{"compound": "B₁₂C₂LiNa", "space_group": "Pm", "method": "r2SCAN", "density ρ [g cm⁻³]": 2.47, "formation energy with respect to competing phases [meV per atom]": 44, "cohesive energy (E_coh) [eV/atom]": 5.95}